Hf5IrNi2 (Fmmm, No. 69) by r2SCAN+rVV10 => density of states N(E) averaged over approximately EF ± 0.4 eV 0.922 states/eV per atom